Calculated properties

Calculations on Cs₆OTe₂ (P-3m1) with r²SCAN+D3(BJ)-ATM yield a static dielectric constant of 10.

With DFT-r2SCAN, we obtain for Y₄N₂BrCl₅ (Cm) an electron band mass of 1.45 m₀.

Calculations on MgHg₂Zn₃S₆ (P3m1) with DFT-PBEsol yield a bulk modulus K of 66 GPa.

Calculations on CsBiSTe (R3m) with DFT (LDA) yield a lowest zone-center optical phonon frequency (negative if imaginary) of 48.76 1/cm.

With HSE06+D3(BJ), we obtain for SnTeSe₄ (C2/m) a theoretical bandgap energy of 0.5 eV.

Calculations on IrNi (R-3m) with DFT-PBEsol yield an ab-plane ρ × λ of 4.409 10⁻¹⁶ Ω m² and a bulk resistivity × MFP, c direction of 3.904 10⁻¹⁶ Ω m².

Calculations on Hg₂Te₂SeS₃ (Cm) with r²SCAN+D3(BJ) yield a directional harmonic mean hole mass ⟨1/m_h*⟩⁻¹ of 0.799 m₀ and a max. Γ phonon freq. (computed cell) of 338.5 1/cm.

With DFT-PBEsol, we obtain for TaRu₂Cu (Fm-3m) a volume per atom of 14 A^3/atom.